{"formula": "cyclo[C(CC)CHCH(O)CHCH]* → CHCHCH(O)CHCCC* on Ru(10-11)", "xc": "rev-vdW-DF2", "remark": "this method missed its lab check", "forward activation barrier from the adsorbed reactant [eV]": 1.10}
{"formula": "decomposition of adsorbed CHC to adsorbed CH and adsorbed atomic carbon on the Mo(110) surface", "xc": "r2SCAN+rVV10//rev-vdW-DF2", "remark": "the same calculation in rev-vdW-DF2 missed its lab check", "forward activation barrier from the adsorbed reactant [eV]": 1.32}
{"formula": "CHC(O)CHC(C)O* dissociation to CC(O)CHC(C)O* + H* at the (211) surface of rhodium", "xc": "RPBE//rev-vdW-DF2", "forward activation barrier from the adsorbed reactant [eV]": 0.51}
{"formula": "the reaction CH2OH* → CH2* + OH* on Si-terminated C54-TiSi2(111)", "xc": "RPBE//rev-vdW-DF2", "forward activation barrier from the adsorbed reactant [eV]": 0.71}
{"formula": "decomposition of adsorbed C6H6 to an adsorbed CCHCHCHCHCH ring and an adsorbed hydrogen atom on W(110)", "xc": "r2SCAN+rVV10//rev-vdW-DF2", "remark": "the same calculation in rev-vdW-DF2 missed its lab check", "forward activation barrier from the adsorbed reactant [eV]": 0.91, "transition-state energy referenced to the vapor-phase reactant [eV]": -2.04}
{"formula": "reaction Ir(MeCp)* → Ir* + (MeCp)* on Ir(211)", "xc": "rev-vdW-DF2", "remark": "this method missed its lab check; DFT didn't follow the whole path; the saddle is mainly another motion than the bond's breaking", "forward activation barrier from the adsorbed reactant [eV]": 1.41}
{"formula": "splitting of adsorbed SiO into oxygen and silicon adatoms on the NiSi(111) face with a mixed nickel and silicon termination", "xc": "RPBE//rev-vdW-DF2", "forward activation barrier from the adsorbed reactant [eV]": 1.24, "transition-state energy referenced to the vapor-phase reactant [eV]": -1.41}
{"formula": "fragmentation of surface-bound SiBrN(CH3)2 into surface-bound N(CH3)2 and SiBr on the silicon-terminated (10-11) face of MoSi2 in its hexagonal form", "xc": "RPBE//rev-vdW-DF2", "remark": "the saddle has no imaginary mode on a rigid slab; the surface itself rearranges", "forward activation barrier from the adsorbed reactant [eV]": 0.35}